DFT results

amorphous InGaZnO4 of low density (5.53 g/cm³), O atom (neighbours Ga at 1.84 Å (which has 3 O), Zn at 1.95 Å (4 O), In at 2.16 Å (6 O); 3.06 Å from the defect) at an O vacancy (charge 0; the missing O was bonded to 1 In, 2 Ga and 1 Zn; nearest metals Ga at 1.7 Å, Zn at 1.8 Å, In at 2.4 Å, Ga at 2.5 Å and Ga at 3.4 Å) by r²SCAN ΔSCF (remark: not checked against measurements; a learned potential made the glass) → XPS chemical shift ΔEb of the O 1s level relative to its mean in the defect-free film -1.03 eV